Simulation summary

Y2W2O7 in C2/m by r2SCAN+U → average Bader volume of Y 12.2 Å^3, average Bader volume of W 11.8 Å^3, average Bader volume of O 12.7 Å^3
KPtPaS3 in Cmcm by DFT-r2SCAN → average Bader volume of K 20.7 Å^3, average Bader volume of Pt 21.4 Å^3, average Bader volume of Pa 18.6 Å^3, average Bader volume of S 27.0 Å^3
Mg3PdPt in Cmcm by DFT-r2SCAN → average Bader volume of Mg 6.2 Å^3, average Bader volume of Pd 29.7 Å^3, average Bader volume of Pt 35.1 Å^3
LaAg2Zn10 in Fmmm by DFT-r2SCAN → average Bader volume of La 22.4 Å^3, average Bader volume of Ag 18.1 Å^3, average Bader volume of Zn 15.6 Å^3
Mg3Ni2RhIn3 in P-62m by DFT-r2SCAN → average Bader volume of Mg 5.8 Å^3, average Bader volume of Ni 18.9 Å^3, average Bader volume of Rh 27.9 Å^3, average Bader volume of In 23.2 Å^3
YScAg2Sn2 in P3m1 by DFT-r2SCAN → average Bader volume of Y 16.7 Å^3, average Bader volume of Sc 13.1 Å^3, average Bader volume of Ag 23.8 Å^3, average Bader volume of Sn 29.2 Å^3
F-Sm2Si2O7 by DFT-r2SCAN → average Bader volume of Sm 15.6 Å^3, average Bader volume of Si 2.8 Å^3, average Bader volume of O 15.9 Å^3
TbMn2Ge2 in I4/mmm by DFT-r2SCAN → average Bader volume of Tb 17.8 Å^3, average Bader volume of Mn 14.1 Å^3, average Bader volume of Ge 22.3 Å^3
BaZr4Se8 in R-3m by r2SCAN+rVV10 → average Bader volume of Ba 29.6 Å^3, average Bader volume of Zr 13.7 Å^3, average Bader volume of Se 35.1 Å^3
LaScNi2 in Amm2 by DFT-r2SCAN → average Bader volume of La 22.4 Å^3, average Bader volume of Sc 12.8 Å^3, average Bader volume of Ni 21.1 Å^3
YFeCoSi2 in I-4m2 by DFT-r2SCAN → average Bader volume of Y 14.2 Å^3, average Bader volume of Fe 13.8 Å^3, average Bader volume of Co 14.1 Å^3, average Bader volume of Si 15.7 Å^3
HfTi4Ta3N8 in R-3m by DFT-r2SCAN → average Bader volume of Hf 10.3 Å^3, average Bader volume of Ti 7.9 Å^3, average Bader volume of Ta 10.9 Å^3, average Bader volume of N 11.0 Å^3
Nb3Mo2Ir in Cmmm by DFT-r2SCAN → average Bader volume of Nb 14.0 Å^3, average Bader volume of Mo 17.6 Å^3, average Bader volume of Ir 21.5 Å^3
Cs2KScAt6 in Fm-3m by r2SCAN+rVV10 → average Bader volume of Cs 47.1 Å^3, average Bader volume of K 20.2 Å^3, average Bader volume of Sc 11.8 Å^3, average Bader volume of At 61.1 Å^3
Ca3CuAg3 in C2/m by DFT-r2SCAN → average Bader volume of Ca 15.7 Å^3, average Bader volume of Cu 21.6 Å^3, average Bader volume of Ag 33.7 Å^3
KAcTe4 in P4/nbm by r2SCAN+rVV10 → average Bader volume of K 22.3 Å^3, average Bader volume of Ac 26.5 Å^3, average Bader volume of Te 43.5 Å^3
TlGeAsTe3 in P21/m by r2SCAN+rVV10 → average Bader volume of Tl 30.8 Å^3, average Bader volume of Ge 20.8 Å^3, average Bader volume of As 19.7 Å^3, average Bader volume of Te 36.2 Å^3
NaFe(TeO3)2 in Pbca by r2SCAN+U → average Bader volume of Na 9.0 Å^3, average Bader volume of Fe 7.6 Å^3, average Bader volume of Te 17.3 Å^3, average Bader volume of O 14.6 Å^3
Pd12Cu3Ag in P4/mmm by DFT-r2SCAN → average Bader volume of Pd 15.3 Å^3, average Bader volume of Cu 11.1 Å^3, average Bader volume of Ag 14.7 Å^3
ordered ScAs0.5P0.5 in P4/mmm by DFT-r2SCAN → average Bader volume of Sc 10.8 Å^3, average Bader volume of As 28.9 Å^3, average Bader volume of P 28.2 Å^3
Sc5CoIn2 in Pbam by DFT-r2SCAN → average Bader volume of Sc 13.8 Å^3, average Bader volume of Co 31.1 Å^3, average Bader volume of In 36.0 Å^3
Pb2SnSe3 in Immm by r2SCAN+rVV10 → average Bader volume of Pb 25.5 Å^3, average Bader volume of Sn 24.0 Å^3, average Bader volume of Se 31.5 Å^3
ScTiAs2 in R-3m by DFT-r2SCAN → average Bader volume of Sc 10.9 Å^3, average Bader volume of Ti 10.6 Å^3, average Bader volume of As 26.8 Å^3
ordered Hf0.5Zr1.5S3 in C2/m by DFT-r2SCAN → average Bader volume of Hf 12.7 Å^3, average Bader volume of Zr 13.2 Å^3, average Bader volume of S 25.1 Å^3